DFT results

## cluster-model (Si10, H-capped, (100)-like) edge SiHF-Si bond under oxidation by H2O2 with NH3 in aqueous solution, 3 extra explicit H2O, preassociated etchant at 1 mol/L, multistep oxidation
LC-ωPBE-D3(BJ)/SMD//B3LYP-D4 results
remark: this method missed its lab check; in ωB97M-V/SMD it lies below a neighboring minimum, so is no barrier from that side
ΔG at 25 °C from the separated reactants to the first transition state (Si–O bond formation with hydrogen transfer): 23.4 kJ/mol

## the aqueous cleavage of the Si-N bond of SiF3-NHSiH3 (a cluster model of silicon nitride) by H3PO4 with H3O⁺, 3 further explicit waters, etchant at 1 mol/L, its parts already together, associative path
PBE0-D3(BJ)/SMD//B3LYP-D4 results
remark: this method missed its lab check; in ωB97M-V/SMD it lies below a neighboring minimum, so is no barrier from that side
ΔG of TS1 for Si-O bond formation at 25 °C with respect to the separate reactants: 38.3 kJ/mol

## reaction of aqueous HF with SiH(SiH3)F-H (a cluster model of silicon) that breaks the Si-H bond, 3 additional explicit H₂O, etchant at 1 mol L⁻¹, associative reaction path
ωB97M-V/C-PCM//B3LYP-D4 results
remark: this method missed its lab check; in ωB97M-V/SMD it lies below a neighboring minimum, so is no barrier from that side
ΔG at 25 °C from the separated reactants to the first transition state (Si–F bond formation with hydrogen transfer): 35.7 kJ/mol

## aqueous reaction of the H2PO4⁻ ion with B(OH)F-OSi(OH)3 (a model cluster for borosilicate glass) that breaks the B–O bond, 3 additional explicit H₂O, etchant at 1 mol L⁻¹, associative reaction path
ωB97M-V/SMD//B3LYP-D4 results
remark: this method missed its lab check; no saddle was found, so a constrained structure stands in for it
ΔG of TS1 for B-O bond formation at 25 °C with respect to the separate reactants: 12.2 kJ/mol